At the GGA-PBEsol level, the neutral point defect V_Sn (4-fold site) in Ba2ScPd4Sn3 [P-4m2] (pure-element reservoirs, 30-atom supercell) shows a formation energy E_f of 3.2 eV. At the MS1 level, the neutral point defect Ga_i in MgAu8Ga2 [P-1] (33 atoms/cell) shows a density of states within about 0.4 eV of the Fermi energy of 0.274 states/eV per atom.